DFT results

DFT-HSE06 gives Li3AgPb4Te4F4 (I-42m) a density of 7.216 g/cm³, a mean distance to the nearest neighbour of 2.671 Å, a lattice constant a of 6.049 Å, a lattice constant c of 19.42 Å, a mean distance from Ag to its 8 nearest neighbours of 2.932 Å and a mean distance from Li to its 8 nearest neighbours of 2.905 Å.